Calculated properties

tetragonal Pt5LaCaGe2 in P4/mmm by r2SCAN → total DOS at the Fermi energy calculated with SOC 0.37 per eV per atom
trigonal IrCdKCl6 in P312 by r2SCAN+rVV10 → electron effective mass 3.90 m_0
Ba(OH)Br in Pnma by r2SCAN → shear modulus μ 11.1 GPa, E-modulus 29.1 GPa, Poisson's ratio 0.31, theoretical density 4.43 g/cm^3, bulk modulus of elasticity 23.6 GPa, universal anisotropy factor AU 0.64
orthorhombic In2ZnTi2 in Cmmm by r2SCAN → distance between the nearest titanium and zinc atoms 2.75 Å, NN In–In separation 2.96 Å
cubic OsCs4H6 in Im-3m by r2SCAN+rVV10 → magnetization 0.018 T, spin polarization of the density of states at the Fermi level -71 %
CsScSnI6 in P312 by r2SCAN+rVV10 → magnitude of e²qQ/h at the I site 358 MHz, maximum iodine nuclear quadrupole resonance (NQR) frequency 105 MHz
CaCoNb2N4 in Cmcm by r2SCAN → mean Bader charge on calcium atoms 1.48 e, mean Bader charge on cobalt atoms 0.72 e, mean Bader charge on niobium atoms 2.16 e, mean Bader charge on nitrogen atoms -1.63 e
Ni8AlAs2 in Immm by r2SCAN → Ni 3d partial density of states at the Fermi level per eV per Ni atom 0.50, Al 3p partial density of states at the Fermi level per eV per Al atom 0.21, As 4s partial density of states at the Fermi level per eV per As atom 0.039, As 4p partial density of states at the Fermi level per eV per As atom 0.27